DFT results

Crystal, Space group, Case, Method, Remark, Result, experimental value
B20 MnSi, #198, +0.75% isotropic strain within the (001) plane, v2-sregTM, -, density of electronic states g(E) within roughly 0.2 eV on either side of the Fermi level 0.487 states/eV per atom; electron spin polarization in an energy window around E_F -79.80 %; max. atomic spin moment m_s 1.082 μB, "unstrained MnSi (B20, P213): ordered moment = 0.4 μB (for Mn, approximate, helical ordered state)"
N3Ti2Y, #164, at the lattice parameters of YHf2N3, AM05, -, density of electronic states g(E) within roughly 0.2 eV on either side of the Fermi level 0.407 states/eV per atom, -
InNY3, #221, -, DFT-PBEsol, -, density of electronic states g(E) within roughly 0.2 eV on either side of the Fermi level 0.379 states/eV per atom; arithmetic mean of the Voigt and Reuss shear moduli 70.09 GPa; VRH-averaged elastic modulus E 168.5 GPa; c11 193.7 GPa; c12 44.71 GPa; c44 67.31 GPa, -
Hf2Se4Te2Ti, #12, -, r²SCAN+D3(BJ)-ATM+SOC, -, density of electronic states g(E) within roughly 0.2 eV on either side of the Fermi level 0.234 states/eV per atom, -
Ge3Sn, #156, -2% strain applied along the [11-20] axis, r²SCAN+D3(BJ), -, density of electronic states g(E) within roughly 0.2 eV on either side of the Fermi level 0.051 states/eV per atom, -
CN3Ta4, #6, -, TM, -, density of electronic states g(E) within roughly 0.2 eV on either side of the Fermi level 0.449 states/eV per atom, -
B2 AlPd, #221, -, HISS, -, density of electronic states g(E) within roughly 0.2 eV on either side of the Fermi level 0.244 states/eV per atom; average Fermi velocity 13.45 10⁵ m/s, -
P2ScTi, #166, under 20 GPa pressure, BEEF-vdW, -, density of electronic states g(E) within roughly 0.2 eV on either side of the Fermi level 0.453 states/eV per atom; average Fermi velocity 4.818 10⁵ m/s, -
TiRhCu, C2/c, -, r²SCAN+SOC, -, density of electronic states g(E) within roughly 0.2 eV on either side of the Fermi level 0.447 states/eV per atom, -
MgNZr3, #47, -2.4% strain applied along the [100] axis, DFT (r2SCAN), -, density of electronic states g(E) within roughly 0.2 eV on either side of the Fermi level 0.572 states/eV per atom; strain energy 7.227 meV atom⁻¹; axial stress under uniaxial loading (tensile positive) -4.832 GPa, -
Ir6RhTi, #225, -, HISS, doubtful, density of electronic states g(E) within roughly 0.2 eV on either side of the Fermi level 0.693 states/eV per atom, -
AsIrLiSc, #216, -, DFT-PBEsol, -, density of electronic states g(E) within roughly 0.2 eV on either side of the Fermi level 0.076 states/eV per atom; arithmetic mean of the Voigt and Reuss shear moduli 56.04 GPa; VRH-averaged elastic modulus E 147.3 GPa; c11 173.2 GPa; c12 111.9 GPa; c44 83.89 GPa, -
C5Ge2Sn, #160, -, SCAN+rVV10, -, density of electronic states g(E) within roughly 0.2 eV on either side of the Fermi level 0.070 states/eV per atom, -
PSc2Sn, #166, -, DFT-PBEsol, -, density of electronic states g(E) within roughly 0.2 eV on either side of the Fermi level 0.357 states/eV per atom; average Fermi velocity 5.040 10⁵ m/s; arithmetic mean of the Voigt and Reuss shear moduli 43.29 GPa; VRH-averaged elastic modulus E 110.2 GPa; c11 134.6 GPa; c12 45.94 GPa, -
Fe2GaGe, #225, -, DFT-PBEsol, -, density of electronic states g(E) within roughly 0.2 eV on either side of the Fermi level 0.942 states/eV per atom; average Fermi velocity 2.826 10⁵ m/s; arithmetic mean of the Voigt and Reuss shear moduli 88.04 GPa; VRH-averaged elastic modulus E 231.6 GPa; c11 322.3 GPa; c12 152.3 GPa, -
CuGeRh2, #225, -, optB86b-vdW, -, density of electronic states g(E) within roughly 0.2 eV on either side of the Fermi level 0.392 states/eV per atom; average Fermi velocity 5.116 10⁵ m/s, -